DFT results

Q: What does optB88-vdW give for 4H-Ge (space group P63/mmc) (+1.5% shear strain between [0001] and [11-20])?
A: The calculated E$_{gap}$ is 0.00 eV.

Task: estimate the GW (G0W0 from PBE) result for Sn$_{6}$H$_{18}$F$_{2}$N$_{2}$Pd (space group C2/m) (at 1.5 GPa).
Answer: calculated minimum vertical band gap 3.619 eV

Task: estimate the optPBE-vdW result for MgSc$_{2}$SnO$_{6}$ (space group P$\bar{6}$m2).
Answer: average electron effective mass 0.65 m_0

Task: estimate the r2SCAN meta-GGA result for Sc$_{2}$ZrCo$_{3}$ (space group P4/mmm) (remark: doubtful).
Answer: B$_{0}$ 112 GPa